MgAlGaSnAs4 (I-4, No. 82), P = 4 GPa by MACE-MPA-0 (machine-learned potential) (remark: without LO-TO splitting) => highest Γ-point phonon frequency 352 cm^-1
LuMo5 intermetallic (P4/mmm, No. 123) by DFT (PBEsol) => D_calc 10.95 g/cm3, mean distance to the closest neighbouring atom 2.728 Å, lattice constant a 3.155 Å, c-axis length 9.973 Å, mean Lu-site bond distance (CN = 12) 3.023 Å